Within HSE06, an interstitial Ti atom (Ti<sub>i</sub>) in ordered Hf<sub>0.5</sub>Zr<sub>0.5</sub>O<sub>2</sub> (#65) is found to have a d<sub>NN</sub>(Ti–O) at q = +4 of 1.86 Å, a d<sub>NN</sub>(Ti–O) at q = +3 of 1.92 Å, a d<sub>NN</sub>(Ti–O) at q = +2 of 1.97 Å, a d<sub>NN</sub>(Ti–O) at q = +1 of 2.06 Å, a d<sub>NN</sub>(Ti–O) at q = 0 of 2.13 Å and a d<sub>NN</sub>(Ti–O) at q = -1 of 2.14 Å.